DFT results

## SrBi2O4 [C2/m]
r2SCANh results
magnetization M: 0.00 μ_B/atom

## TiWO4 [P2_1/c, #14]
r2SCAN+rVV10 results
magnetization M: 0.00 μ_B/atom

## ZnGa3 [Cm, #8]
r2SCAN meta-GGA results
magnetization M: 0.00 μ_B/atom

## ordered PtHg0.2Zn0.8 [P4/m, #83]
r2SCAN meta-GGA results
magnetization M: 0.00 μ_B/atom